Computed values

DFT-r2SCAN run on Rb2CdNiF6 (space group No. 225) (remark: not the ground state) finished: volume = 15.2 Å³/atom
DFT-PBEsol run on Pd5AuIn6 (space group No. 10), (001) face, 20.9 Å thick film finished: mean distance to the closest neighbouring atom = 2.780 Å, slab thickness d between the centres of the outermost atoms = 19.02 Å, min. internuclear distance = 2.701 Å